| compound | system | functional | remark | ⟨E_onset⟩ of the O K edge (mean of 64 sites, σ_abs = 0.25 Mb, broadening 1 eV, aligned to exp. ZnO peak) [eV] | lower end of the range of oxygen K-edge onsets across 64 sites (defined at 0.25 Mb, 1 eV spectral broadening, energy axis calibrated with the measured ZnO peak) [eV] | onset energy E_onset of the O K absorption edge at 0.25 Mb (largest of 64 site values, 1 eV broadening, calibrated against the measured ZnO peak) [eV] | standard deviation (1σ) of the O K-edge absorption onset over 64 sites [eV] | photon energy at which the O K-edge cross-section first reaches 0.25 Mb, averaged over the 7 sites bonded to 2 Ga and 1 Zn (1 eV broadening, calibrated to the measured ZnO peak) [eV] | photon energy at which the O K-edge cross-section first reaches 0.25 Mb, averaged over the 9 sites bonded to 2 In and 1 Ga (1 eV broadening, calibrated to the measured ZnO peak) [eV] |
|---|---|---|---|---|---|---|---|---|---|
| amorphous InGaZnO4 of low density (4.75 g/cm³) | random O atom, defect-free | r²SCAN with half a core hole | such values missed their lab check; a learned potential made the glass | 531.86 | 530.54 | 533.46 | 0.59 | 532.67 | 531.54 |